Computed values

Ti6AuAs2 (P-62m) by DFT (r2SCAN) → orbital-resolved DOS at E_F for Ti 3d (eV⁻¹ per Ti atom) 0.86, orbital-resolved DOS at E_F for Au 5d (eV⁻¹ per Au atom) 0.12, orbital-resolved DOS at E_F for As 4s (eV⁻¹ per As atom) 0.004, orbital-resolved DOS at E_F for As 4p (eV⁻¹ per As atom) 0.049
SnCuTi4N2 (P-6m2, #187) by DFT (r2SCAN) → orbital-resolved DOS at E_F for Ti 3d (eV⁻¹ per Ti atom) 0.58, orbital-resolved DOS at E_F for Cu 3d (eV⁻¹ per Cu atom) 0.13, orbital-resolved DOS at E_F for Sn 5s (eV⁻¹ per Sn atom) 0.011, orbital-resolved DOS at E_F for Sn 5p (eV⁻¹ per Sn atom) 0.062, orbital-resolved DOS at E_F for N 2p (eV⁻¹ per N atom) 0.038
Ru2Sc7Se2 (Imm2, #44) by DFT (r2SCAN) → orbital-resolved DOS at E_F for Sc 3d (eV⁻¹ per Sc atom) 0.79, orbital-resolved DOS at E_F for Ru 4d (eV⁻¹ per Ru atom) 0.32, orbital-resolved DOS at E_F for Se 4p (eV⁻¹ per Se atom) 0.093
La2Ni3AuGe4 (P-4m2) by DFT (r2SCAN) → orbital-resolved DOS at E_F for La 5d (eV⁻¹ per La atom) 0.57, orbital-resolved DOS at E_F for La 4f (eV⁻¹ per La atom) 0.087, orbital-resolved DOS at E_F for Ni 3d (eV⁻¹ per Ni atom) 0.61, orbital-resolved DOS at E_F for Au 5d (eV⁻¹ per Au atom) 0.14, orbital-resolved DOS at E_F for Ge 4s (eV⁻¹ per Ge atom) 0.045, orbital-resolved DOS at E_F for Ge 4p (eV⁻¹ per Ge atom) 0.34
AuAg4Mg (C2/m, #12) by DFT (r2SCAN) → orbital-resolved DOS at E_F for Ag 4d (eV⁻¹ per Ag atom) 0.039, orbital-resolved DOS at E_F for Au 5d (eV⁻¹ per Au atom) 0.064
AuGd (Cmcm, #63) by DFT (r2SCAN) → orbital-resolved DOS at E_F for Gd 5d (eV⁻¹ per Gd atom) 0.82, orbital-resolved DOS at E_F for Gd 4f (eV⁻¹ per Gd atom) 0.055, orbital-resolved DOS at E_F for Au 5d (eV⁻¹ per Au atom) 0.042
CuPt2Rh (P4/mmm, #123) by DFT (r2SCAN) → orbital-resolved DOS at E_F for Rh 4d (eV⁻¹ per Rh atom) 1.21, orbital-resolved DOS at E_F for Pt 5d (eV⁻¹ per Pt atom) 0.63, orbital-resolved DOS at E_F for Cu 3d (eV⁻¹ per Cu atom) 0.28
In5Au4La (C2/m, #12) by DFT (r2SCAN) → orbital-resolved DOS at E_F for La 5d (eV⁻¹ per La atom) 0.64, orbital-resolved DOS at E_F for La 4f (eV⁻¹ per La atom) 0.12, orbital-resolved DOS at E_F for Au 5d (eV⁻¹ per Au atom) 0.078, orbital-resolved DOS at E_F for In 5s (eV⁻¹ per In atom) 0.086, orbital-resolved DOS at E_F for In 5p (eV⁻¹ per In atom) 0.48
YCuGe (P63/mmc) by DFT (r2SCAN) → orbital-resolved DOS at E_F for Y 4d (eV⁻¹ per Y atom) 0.62, orbital-resolved DOS at E_F for Cu 3d (eV⁻¹ per Cu atom) 0.066, orbital-resolved DOS at E_F for Ge 4s (eV⁻¹ per Ge atom) 0.004, orbital-resolved DOS at E_F for Ge 4p (eV⁻¹ per Ge atom) 0.13
Pt5Mg3 (Pbam, #55) by DFT (r2SCAN) → orbital-resolved DOS at E_F for Pt 5d (eV⁻¹ per Pt atom) 0.50
Mg2In5 (P4/mbm) by DFT (r2SCAN) → orbital-resolved DOS at E_F for In 5s (eV⁻¹ per In atom) 0.087, orbital-resolved DOS at E_F for In 5p (eV⁻¹ per In atom) 0.43
LaCH (C2/m, #12) by DFT (r2SCAN) → orbital-resolved DOS at E_F for La 5d (eV⁻¹ per La atom) 0.55, orbital-resolved DOS at E_F for La 4f (eV⁻¹ per La atom) 0.089, orbital-resolved DOS at E_F for C 2p (eV⁻¹ per C atom) 0.22, orbital-resolved DOS at E_F for H 1s (eV⁻¹ per H atom) 0.009
Zn2PdIr2MgY3 (Amm2, #38) by DFT (r2SCAN) → orbital-resolved DOS at E_F for Y 4d (eV⁻¹ per Y atom) 0.85, orbital-resolved DOS at E_F for Ir 5d (eV⁻¹ per Ir atom) 0.40, orbital-resolved DOS at E_F for Pd 4d (eV⁻¹ per Pd atom) 0.12, orbital-resolved DOS at E_F for Zn 3d (eV⁻¹ per Zn atom) 0.010
Ga2VHf2 (P4/mbm, #127) by DFT (r2SCAN) → orbital-resolved DOS at E_F for Hf 5d (eV⁻¹ per Hf atom) 0.40, orbital-resolved DOS at E_F for V 3d (eV⁻¹ per V atom) 0.46, orbital-resolved DOS at E_F for Ga 4s (eV⁻¹ per Ga atom) 0.004, orbital-resolved DOS at E_F for Ga 4p (eV⁻¹ per Ga atom) 0.11
CuNi8Ca3 (R3m, #160) by DFT (r2SCAN) → orbital-resolved DOS at E_F for Ca 3d (eV⁻¹ per Ca atom) 0.18, orbital-resolved DOS at E_F for Ni 3d (eV⁻¹ per Ni atom) 0.77, orbital-resolved DOS at E_F for Cu 3d (eV⁻¹ per Cu atom) 0.074
Zn6IrSr2 (P-3m1, #164) by DFT (r2SCAN) → orbital-resolved DOS at E_F for Sr 4d (eV⁻¹ per Sr atom) 0.63, orbital-resolved DOS at E_F for Ir 5d (eV⁻¹ per Ir atom) 0.44, orbital-resolved DOS at E_F for Zn 3d (eV⁻¹ per Zn atom) 0.008
PdAgTe (F-43m, #216) by DFT (r2SCAN) → orbital-resolved DOS at E_F for Ag 4d (eV⁻¹ per Ag atom) 0.11, orbital-resolved DOS at E_F for Pd 4d (eV⁻¹ per Pd atom) 0.44, orbital-resolved DOS at E_F for Te 5s (eV⁻¹ per Te atom) 0.012, orbital-resolved DOS at E_F for Te 5p (eV⁻¹ per Te atom) 0.75
Rh4Ni5V4 (I4/m, #87) by DFT (r2SCAN) → orbital-resolved DOS at E_F for V 3d (eV⁻¹ per V atom) 1.46, orbital-resolved DOS at E_F for Ni 3d (eV⁻¹ per Ni atom) 0.75, orbital-resolved DOS at E_F for Rh 4d (eV⁻¹ per Rh atom) 0.51
NiMo (P21/m, #11) by DFT (r2SCAN) → orbital-resolved DOS at E_F for Mo 4d (eV⁻¹ per Mo atom) 0.80, orbital-resolved DOS at E_F for Ni 3d (eV⁻¹ per Ni atom) 0.84
Mg5Sn6 (Immm) by DFT (r2SCAN) → orbital-resolved DOS at E_F for Sn 5s (eV⁻¹ per Sn atom) 0.068, orbital-resolved DOS at E_F for Sn 5p (eV⁻¹ per Sn atom) 0.44
VTiSi2As2 (P4mm, #99) by DFT (r2SCAN) → orbital-resolved DOS at E_F for Ti 3d (eV⁻¹ per Ti atom) 0.69, orbital-resolved DOS at E_F for V 3d (eV⁻¹ per V atom) 0.90, orbital-resolved DOS at E_F for Si 3p (eV⁻¹ per Si atom) 0.11, orbital-resolved DOS at E_F for As 4s (eV⁻¹ per As atom) 0.015, orbital-resolved DOS at E_F for As 4p (eV⁻¹ per As atom) 0.14
ZrMgLa2 (P4/mmm, #123) by DFT (r2SCAN) → orbital-resolved DOS at E_F for La 5d (eV⁻¹ per La atom) 1.01, orbital-resolved DOS at E_F for La 4f (eV⁻¹ per La atom) 0.13, orbital-resolved DOS at E_F for Zr 4d (eV⁻¹ per Zr atom) 1.19
La2SeS (R-3m) by r²SCAN+rVV10 → orbital-resolved DOS at E_F for La 5d (eV⁻¹ per La atom) 0.69, orbital-resolved DOS at E_F for La 4f (eV⁻¹ per La atom) 0.17, orbital-resolved DOS at E_F for Se 4p (eV⁻¹ per Se atom) 0.060, orbital-resolved DOS at E_F for S 3p (eV⁻¹ per S atom) 0.046
AlGaLa6 (I4/mmm, #139) by DFT (r2SCAN) → orbital-resolved DOS at E_F for La 5d (eV⁻¹ per La atom) 0.77, orbital-resolved DOS at E_F for La 4f (eV⁻¹ per La atom) 0.13, orbital-resolved DOS at E_F for Ga 4s (eV⁻¹ per Ga atom) 0.036, orbital-resolved DOS at E_F for Ga 4p (eV⁻¹ per Ga atom) 0.69, orbital-resolved DOS at E_F for Al 3p (eV⁻¹ per Al atom) 0.68
ZnZr2Y (P4mm, #99) by DFT (r2SCAN) → orbital-resolved DOS at E_F for Y 4d (eV⁻¹ per Y atom) 0.93, orbital-resolved DOS at E_F for Zr 4d (eV⁻¹ per Zr atom) 0.77, orbital-resolved DOS at E_F for Zn 3d (eV⁻¹ per Zn atom) 0.013
ZnCo2V2 (P4/mbm, #127) by DFT (r2SCAN) → orbital-resolved DOS at E_F for V 3d (eV⁻¹ per V atom) 0.66, orbital-resolved DOS at E_F for Co 3d (eV⁻¹ per Co atom) 0.41, orbital-resolved DOS at E_F for Zn 3d (eV⁻¹ per Zn atom) 0.011
BaMgAg2Zn (Imm2) by DFT (r2SCAN) → orbital-resolved DOS at E_F for Ba 5d (eV⁻¹ per Ba atom) 0.74, orbital-resolved DOS at E_F for Ag 4d (eV⁻¹ per Ag atom) 0.028, orbital-resolved DOS at E_F for Zn 3d (eV⁻¹ per Zn atom) 0.005
SnY2Ge2 (Cmmm, #65) by DFT (r2SCAN) → orbital-resolved DOS at E_F for Y 4d (eV⁻¹ per Y atom) 0.54, orbital-resolved DOS at E_F for Sn 5s (eV⁻¹ per Sn atom) 0.081, orbital-resolved DOS at E_F for Sn 5p (eV⁻¹ per Sn atom) 0.52, orbital-resolved DOS at E_F for Ge 4s (eV⁻¹ per Ge atom) 0.042, orbital-resolved DOS at E_F for Ge 4p (eV⁻¹ per Ge atom) 0.21
AlZn2La (Amm2, #38) by DFT (r2SCAN) → orbital-resolved DOS at E_F for La 5d (eV⁻¹ per La atom) 0.62, orbital-resolved DOS at E_F for La 4f (eV⁻¹ per La atom) 0.059, orbital-resolved DOS at E_F for Zn 3d (eV⁻¹ per Zn atom) 0.008, orbital-resolved DOS at E_F for Al 3p (eV⁻¹ per Al atom) 0.24
IrRh2Fe2Y2B4 (Fmmm, #69) by DFT (r2SCAN) → orbital-resolved DOS at E_F for Y 4d (eV⁻¹ per Y atom) 0.55, orbital-resolved DOS at E_F for Fe 3d (eV⁻¹ per Fe atom) 0.46, orbital-resolved DOS at E_F for Rh 4d (eV⁻¹ per Rh atom) 0.22, orbital-resolved DOS at E_F for Ir 5d (eV⁻¹ per Ir atom) 0.37, orbital-resolved DOS at E_F for B 2p (eV⁻¹ per B atom) 0.18
CrNi2Se6 (C2/m, #12) by r²SCAN+rVV10 → orbital-resolved DOS at E_F for Ni 3d (eV⁻¹ per Ni atom) 0.10, orbital-resolved DOS at E_F for Cr 3d (eV⁻¹ per Cr atom) 0.22, orbital-resolved DOS at E_F for Se 4p (eV⁻¹ per Se atom) 0.38
SnRu4Nb3 (Pmma, #51) by DFT (r2SCAN) → orbital-resolved DOS at E_F for Nb 4d (eV⁻¹ per Nb atom) 1.01, orbital-resolved DOS at E_F for Ru 4d (eV⁻¹ per Ru atom) 0.78, orbital-resolved DOS at E_F for Sn 5s (eV⁻¹ per Sn atom) 0.025, orbital-resolved DOS at E_F for Sn 5p (eV⁻¹ per Sn atom) 0.14